formula & system & theory & remark & O 1s core ionization energy (relative to the vacuum level of the surface with no adsorbate, calibrated using one experimental peak) [eV] & O 1s BE shift from the substrate signal [eV] \\
\hline
hydroxylated monoclinic HfO2(-111), with 2.3 terminal OH and 2.3 bridging OH per nm² & surface O atom (bonded to Hf, and to C of the adsorbate; 0.6 Å above the adsorbate-free surface's top heavy atom) beside intact adsorbed Cr(CO)6, coverage 0.76 per nm² & HSE06 ΔSCF on r²SCAN+rVV10 geometries & its lab check passed, but had no case like this; a bond of the surface opens; less sure, as electrons probably drifted into a level that the hole pulls down & 536.55 & 1.35 \\
clean wurtzite ZnO(10-10) & surface O atom (bonded to Zn, and to W of the adsorbate; 2.0 Å above the adsorbate-free surface's top heavy atom) beside the adsorbed product of the step WF5* → WF4* + F* (earlier: WF6 dissociates at its bond to F), 0.75 nm⁻² coverage & HSE06 ΔSCF on r²SCAN+rVV10 geometries & its lab check passed, but had no case like this; the product may have lower forms; less sure, as electrons probably drifted into a level that the hole pulls down & 537.06 & 1.68 \\
amorphous SiO2 terminated with 2.1 OSiMe3 and 2.1 OH per nm² & O atom (in C2HF3O2; bonded to H and C; donating an H bond to O) of reacted CF3COOH (turned into C3H4F3O2 (with CH3 from the slab, on Si)), 0.69 nm⁻² coverage & PBEsol ΔSCF on r²SCAN+rVV10 geometries & its lab check passed, but had no case like this; one small patch, and a learned potential made the glass; the surface is metastable, as it has a lower form; other products may be lower & 537.87 & 0.33 \\